First-principles data

Ca<sub>3</sub>Ga<sub>2</sub>N<sub>4</sub>(101) slab (space group C2/c), against: water | band alignment in DD-RSH-CAM (as a correction to r2SCAN+rVV10) | CBM energy above the H⁺/H₂ level at pH 7 (DD-RSH-CAM) 3.84 eV | DD-RSH-CAM driving force for water oxidation at pH 7 -1.48 eV | lower of the DD-RSH-CAM driving forces for HER and OER at pH 7 -1.48 eV